The reaction O-H* + Ru(tmm)(CO)3 → O-Ru(CO)3(tmm·H)* (Ru(tmm)(CO)3 = tricarbonyl(trimethylenemethane)ruthenium) at a full inhibitor layer of acetic acid (bound by AcOH + OH* → C2H3O2* + H2O; 3.4 per nm²), less one molecule per cell, on amorphous WO<sub>3</sub> surface bearing 4.1 OH groups per square nanometer, a model of the native oxide on W metal (1.46 nm² cell, gas at 10 Pa) was studied in transition-state theory on r2SCAN+rVV10 (remark: not checked against measurements; from a constrained structure, not a true saddle; one patch of a glass that a learned potential made; the product can fall back, so it assumes a further step that takes 1 s; with estimated vibrations), where its log10 of the site-normalised net rate (s⁻¹) at 150 °C, parallel reactions not considered equals -5.6, its log10 of the site-normalised net rate (s⁻¹) at 250 °C, parallel reactions not considered equals -7.2 and its log10 of the site-normalised net rate (s⁻¹) at 350 °C, parallel reactions not considered equals -8.3.

Within r²SCAN, a Co interstitial defect (Co<sub>i</sub>) in monoclinic HfO<sub>2</sub> (in its lowest form at each charge) (remark: not checked against measurements) is found to have a relaxation volume ΔV<sub>rel</sub> of the +3 charge state, Fermi energy at the valence band edge of 6.6 Å3 and a defect relaxation volume in charge state +3 at E<sub>F</sub> = E<sub>CBM</sub> of 9.2 Å3.

Within a collision-limit estimate on ωB97M-V//PBE0-D3(BJ), the gas-phase reaction IrCl(cod) → Ir(cod) + Cl (cod: 1,5-cyclooctadiene) (remark: not checked against measurements) is found to have a log10(k∞,max/s⁻¹) at 200 °C of -32.9, a log10(k∞,max/s⁻¹) at 300 °C of -24.1 and a log10(k∞,max/s⁻¹) at 400 °C of -18.0.

the gas-phase ion-pair formation e⁻ + ZnMe(hmds) → Zn(hmds)⁺ + CH3⁻ + e⁻ (hmds: bis(trimethylsilyl)amido) was studied in ωB97M-V//ωB97X-D3(BJ) (remark: not checked against measurements), where its thermodynamic threshold (T = 0 K) equals 10.55 eV.

the reaction Sc(Me-amd)* + H* → Sc* + HMe-amd* on Al/Sc-terminated Al3Sc(111) (HMe-amd: N,N'-dimethylacetamidine, Me-amd: N,N'-dimethylacetamidinate) was studied in rev-vdW-DF2 (remark: this method puts whole depositions too far uphill), where its reaction energy with each species adsorbed separately equals 1.52 eV.

the reaction 9 CoSi2(s) + CoCp(CO)2(g) → 10 CoSi(s) + SiO2(s) + 7 SiC(s) + 5/2 H2(g) was studied in rev-vdW-DF2 (remark: this method missed its lab check, putting depositions too far uphill), where its reaction energy from total electronic energies equals -9.93 eV, its reaction Gibbs energy at 200 °C with all gaseous species at partial pressures of 1 bar equals -10.20 eV, its reaction Gibbs energy at 300 °C with all gaseous species at partial pressures of 1 bar equals -10.16 eV and its reaction Gibbs energy at 400 °C with all gaseous species at partial pressures of 1 bar equals -10.11 eV.

Within rev-vdW-DF2, RhCl on Rh(111) with 7.9 preadsorbed O atoms per nm² (1.01 nm² cell) (remark: this method missed its lab check on clean surfaces; the layer rearranges into a higher form than its reference, and a lower one may exist; the search may have missed a lower arrangement of the layer) is found to have an E<sub>form</sub> (ref. Rh(s), HCl(g), H<sub>2</sub>(g)) of 0.98 eV and a coverage-induced change in adsorption energy from the clean surface (positive if weaker) of 0.74 eV.

perovskite SrTiO3 ((111) film at +1% biaxial strain, space group Cc, pseudocubic axes a ≤ b ≤ c) was studied in PBEsol on r2SCAN+rVV10 geometries (remark: this method missed its lab check), where its electronic dielectric constant along a equals 6.08, its ε^∞_bb equals 6.16 and its optical dielectric constant along the c axis equals 6.13.

EtI adsorbed on bare RuO2(110) (coverage 0.85 per nm², intact) was studied in rev-vdW-DF2, where its min. d(I–Ru), adsorbate I to surface Ru equals 2.78 Å.

Within ωB97X-D3(BJ), gaseous ZnEt(tBu) (name: (tert-butyl)(ethyl)zinc) is found to have a q<sub>Hirshfeld</sub>(Zn) of 0.48 e, a charge on the ethyl moiety from Hirshfeld population analysis of -0.24 e and a Hirshfeld charge on the tert-butyl group of -0.24 e.

A Ga atom (bonded to 5 O; 3.82 Å from the defect) at interstitial H (charge -1; as H on metal; nearest metals Zn at 1.6 Å, In at 1.9 Å, In at 3.0 Å, Zn at 3.3 Å and Zn at 3.3 Å) in a-In–Ga–Zn–O with cation ratio In:Ga:Zn = 2:2:1 was studied in r²SCAN (remark: such values missed their lab check; a learned potential made the glass; usually not the lowest form at this charge; includes a lasting rearrangement of the glass), where its C_Q(⁷¹Ga) equals -9.8 MHz and its η (EFG) equals 0.67.

An O self-interstitial paired with an O self-interstitial (O<sub>i</sub>–O<sub>i</sub>) in α-Al<sub>2</sub>O<sub>3</sub> (R-3c, #167) (charge +2, spin 1, about C1 symmetry, nucleus: Al with 6 O at 1.83 to 2.00 Å, 1.86 Å from the atom with the most spin) was studied in DD-PBE0 on HSE06 geometries (remark: the isotropic part lacks core polarization), where its ²⁷Al isotropic hyperfine coupling constant equals -10.4 MHz and its ²⁷Al anisotropic hyperfine constant b (A∥ = a + 2b) equals 0.68 MHz.

Within DD-r2SCAN, an oxygen divacancy (Va<sub>O</sub>–Va<sub>O</sub>) in beta-Ga<sub>2</sub>O<sub>3</sub> (on the O site with 3 Ga neighbours at a mean 1.87 Å and the O site with 3 Ga neighbours at a mean 1.87 Å, net spin 1 μB at charge +1 and 0 μB at charge 0, in a metastable form at charge +1) (remark: one charge is never the lowest (negative U); such values missed their lab check) is found to have a reorganization energy in charge state +1, from the optimized geometry of charge state 0 of 1.35 eV, a Huang–Rhys factor in charge state +1, starting from the geometry of charge state 0 of 44, a ħω_eff, charge state q = +1, along the +1/0 configuration coordinate of 26 meV, a reorganization energy in charge state 0, from the optimized geometry of charge state +1 of 1.50 eV, a Huang–Rhys factor in charge state 0, starting from the geometry of charge state +1 of 41 and a ħω_eff, charge state q = 0, along the +1/0 configuration coordinate of 32 meV.

Within ωB97M-V without VV10//ωB97X-D3(BJ), gaseous GeHF2Cl (name: chlorodifluorogermane) (remark: not checked against measurements) is found to have an electronic contribution to the mean static polarizability of 6.33 Å3.

Within HSE06-D3(BJ)//r2SCAN+rVV10 with a ωB97M-V cluster correction, the reaction PH3(g) → PH2* + H* (dissociative adsorption) at two bonded surface atoms (bare Si and bare Si) on otherwise H-terminated Si(110) (1.25 nm² cell) (remark: not checked against measurements) is found to have a binding energy before reaction (negative if bound) of -1.09 eV and a reaction energy with the separated reactants as the zero of energy, to the product of -2.46 eV.

Within PW6B95-D3(BJ)//ωB97X-D3(BJ), the pre-reaction complex of the gas-phase ligand exchange Ir(CH<sub>2</sub>CHCH<sub>2</sub>)(CO)<sub>3</sub> + BH<sub>3</sub> → IrH(CO)<sub>3</sub> + BH<sub>2</sub>CH<sub>2</sub>CHCH<sub>2</sub> (singlet) (remark: not checked against measurements) is found to have an enthalpy relative to the separated reactants at 298 K of -50.2 kJ/mol.

The reaction O-H* + HfCp2Cl2 → O-Hf(C5H5)Cl2* + CpH (HfCp2Cl2 = dichlorobis(cyclopentadienyl)hafnium) at a full inhibitor layer of (dimethylamino)trimethylsilane (bound by SiMe3(NMe2) + H* → SiC3H9* + C2H7N; 2.8 per nm²), less one molecule per cell, on amorphous SiO2 with 4.1 OH per nm² (1.45 nm² cell) was studied in rev-vdW-DF2//r2SCAN+rVV10 (remark: not checked against measurements; one patch of a glass that a learned potential made; the slab has a lower form), where its ΔE<sub>TS</sub> (vs. separated reactants) equals 1.37 eV, its ΔE‡ (from the adsorbed state) equals 2.13 eV, its shift of the transition-state energy by the inhibitor, inhibited less uninhibited surface, each at its best site equals 1.16 eV, its ΔE<sub>rxn</sub> (separated reactants → adsorbed products) equals 0.27 eV and its reaction energy including product desorption, relative to the separated reactants equals 0.14 eV.

La-doped wurtzite AlN with La on 8.33% of cation sites ((0001) film at -2% biaxial strain, one quasi-random Al44La4N48 cell) was studied in r2SCAN+rVV10, where its average QTAIM atomic charge of Al equals 2.50 e, its average QTAIM atomic charge of La equals 1.79 e and its average QTAIM atomic charge of N equals -2.44 e.

Within ωB97M-V/SMD//B3LYP-D4 with 12 explicit outer waters, the aqueous equilibrium [Ta(C2H3O2)(OH)4(H2O)] ⇌ [Ta(C2H3O2)(OH)5]⁻ + H⁺ (ligand, in any protonation state: acetate) (remark: this method missed its lab check; the method's mean absolute error on like measurements is 1.6 log units) is found to have a dissociation constant (pKa, 25 °C) of 3.7 and a Δ<sub>r</sub>G⦵(25 °C) of 21.2 kJ/mol.

the gas-phase reaction La(iBu)3 → La(iBu)2 + iBu was studied in a collision-limit estimate on CCSD(T)//PBE0-D3(BJ) (remark: not checked against measurements; the program warned about an electronic state), where its log10(k∞,max/s⁻¹) at 200 °C equals -9.8, its log10(k∞,max/s⁻¹) at 300 °C equals -4.3 and its log10(k∞,max/s⁻¹) at 400 °C equals -0.5.

the reaction Ir(Me-amd)(CO)2(g) + 1/2 H2O2(g) → Ir(s) + CH3NC(CH3)NCH2(g) + 2 CO(g) + H2O(g) (Me-amd: N,N'-dimethylacetamidinate) was studied in r2SCAN+rVV10//rev-vdW-DF2 (remark: this method missed its lab check, putting depositions too far uphill), where its reaction energy from total electronic energies equals 0.91 eV, its reaction Gibbs energy at 200 °C with all gaseous species at partial pressures of 1 bar equals -0.98 eV, its reaction Gibbs energy at 300 °C with all gaseous species at partial pressures of 1 bar equals -1.32 eV and its reaction Gibbs energy at 400 °C with all gaseous species at partial pressures of 1 bar equals -1.67 eV.

Within r2SCAN with semicore states, an O atom (bonded to 2 In and 1 Ga at 1.85 to 2.15 Å) in amorphous In-Ga-Zn oxide (In:Ga:Zn = 10:1:1) (defect-free, quenched sample 4) (remark: such values missed their lab check; a learned potential made the glass) is found to have an oxygen-17 quadrupolar coupling C_Q of 4.61 MHz.

The etch step *WBr2 + *Br → WBr3(g) (the W is an adatom, and takes Br from the terrace) on W(110) bearing 3.5 terrace Br per nm² (1.13 nm² cell) was studied in RPBE//r2SCAN+rVV10 (remark: not checked against measurements; the open-shell product is less sure), where its overall activation barrier including product desorption (maximum energy increase from any state to a subsequent one) equals 4.76 eV.

Within r²SCAN, a Zn atom (bonded to 5 O; 3.58 Å from the defect) at an O vacancy holding one H (charge +1; as H on metal; the missing O was bonded to 3 Ga; nearest metals Ga at 1.9 Å, Ga at 2.4 Å, Ga at 2.6 Å, Ga at 3.0 Å and Zn at 3.3 Å) in a-GaZnO (Ga:Zn = 2:1) (remark: such values missed their lab check; a learned potential made the glass; includes a lasting rearrangement of the glass) is found to have a ⁶⁷Zn NQCC (C_Q) of 29.3 MHz and a η (EFG) of 0.30.

A C atom (in C9H17N2Zr; bonded to 3 H and N; one of 4 alike) of the adsorbed product of the step N-H* + ZrCp(NMe2)3 → N-Zr(C5H5)(NMe2)2* + HNMe2 on β-Si3N4(0001) with 6.0 NH2 and 6.0 NH per nm² (coverage 0.67 per nm²) was studied in HSE06 ΔSCF on r2SCAN+rVV10 geometries (remark: its lab check passed, but had no case like this; the product may have lower forms), where its C 1s XPS peak position on a binding-energy scale zeroed at the adsorbate-free surface's vacuum level and calibrated with one measured line equals 289.77 eV.

Within r2SCAN+rVV10, the reaction Si-H + H2O → Si-OH + H2 of one molecule with one Si-H bond in a-SiN:H ([H] = 20 at.%, cell composition Si<sub>44</sub>N<sub>62</sub>H<sub>26</sub>) (at one 1.48 Å bond picked as typical, with the attacked Si bonded to H at 1.48, N at 1.74, N at 1.75 and N at 1.78 Å, and the leaving H to 1 Si, in the product) (remark: the glass is a bond-switching model) is found to have a d(Si–O) between the attacked atom and the O from the molecule of 1.63 Å.

Within B3LYP-D4/C-PCM with no outer waters, aqueous-phase [Pt(NH<sub>3</sub>)<sub>4</sub>]2+ (square planar, singlet) is found to have a Pt–N(NH3) distance of 2.071 Å.

Within rev-vdW-DF2, the reaction Al(CH3CH(CH2)CH3)2* + Ti(N(CH3)2)2Cl2* → Al(CH3CH(CH2)CH3)2Cl* + Ti(N(CH3)2)2Cl* on Al-terminated γ-TiAl(110) is found to have a Ti-Cl bond length in the transition state (breaking bond) of 3.55 Å, an aluminum-chlorine distance in the activated complex (bond being formed) of 3.59 Å, a magnitude of the imaginary frequency at the transition state in the rigid-slab approximation of 63 cm⁻¹, a Q<sub>ads</sub>^TS (Bader, net) of -2.27 e and an E<sub>ZPE</sub>(TS) − E<sub>ZPE</sub>(IS) of -0.02 eV.

Sn-doped polar orthorhombic (Pca2_1) Hf<sub>0.5</sub>Zr<sub>0.5</sub>O<sub>2</sub> with Sn on 6.25% of the cation sites and uncompensated vacancies on 1.56% of the O sites (stress-free, one quasi-random Hf15Zr15Sn2O63 cell, single domain, axis 1 the long one and 3 along the polarization as counted from fluorite) was studied in LDA (remark: not checked against measurements), where its piezoelectric coefficient e<sub>33</sub> equals -1.57 C/m², its piezoelectric coefficient e<sub>31</sub> equals -1.46 C/m², its piezoelectric coefficient e<sub>32</sub> equals -1.66 C/m², its piezoelectric coefficient e<sub>15</sub> equals -0.21 C/m² and its piezoelectric coefficient e<sub>24</sub> equals 0.70 C/m².

the gas-phase dissociative electron attachment e⁻ + TiCl(NH2)2 → Ti(NH2)2⁻ + Cl was studied in r2SCAN-D4//ωB97X-D3(BJ) (remark: not checked against measurements), where its thermodynamic threshold (T = 0 K) equals 4.85 eV.

wurtzite GaN with Ca on 4.17% of the cation sites and Nb on 2.08% of the cation sites (stress-free, one quasi-random Ga45Ca2NbN48 cell, single domain) was studied in GGA-PBEsol (remark: not checked against measurements), where its elastic stiffness constant C<sub>11</sub> equals 315 GPa, its elastic stiffness constant C<sub>12</sub> equals 125 GPa, its elastic stiffness constant C<sub>13</sub> equals 99 GPa, its elastic stiffness constant C<sub>33</sub> equals 336 GPa and its elastic stiffness constant C<sub>44</sub> equals 83 GPa.

Within collision-limit rate theory on PW6B95-D3(BJ)//ωB97X-D3(BJ), the gas-phase ligand exchange Ni(CH2CHCH2)2 + BH3 → NiH(CH2CHCH2) + BH2CH2CHCH2 (remark: not checked against measurements; no saddle was found, and the real rate may be far lower) is found to have a base-10 logarithm of an upper limit to the limiting high-pressure rate constant k<sub>∞</sub> in cm³ molecule⁻¹ s⁻¹ at 100 °C of -23.0, a base-10 logarithm of an upper limit to the limiting high-pressure rate constant k<sub>∞</sub> in cm³ molecule⁻¹ s⁻¹ at 200 °C of -19.5, a base-10 logarithm of an upper limit to the limiting high-pressure rate constant k<sub>∞</sub> in cm³ molecule⁻¹ s⁻¹ at 300 °C of -17.2 and a base-10 logarithm of an upper limit to the limiting high-pressure rate constant k<sub>∞</sub> in cm³ molecule⁻¹ s⁻¹ at 400 °C of -15.6.